{"formula": "Au2AgAl intermetallic", "sg": "No. 123", "xc": "r²SCAN", "remark": "doubtful", "Fermi-surface average of vF [10⁵ m/s]": 10.19}
{"formula": "TiIn intermetallic", "sg": "No. 51", "xc": "HSEsol", "remark": "doubtful", "Fermi-surface average of vF [10⁵ m/s]": 3.330}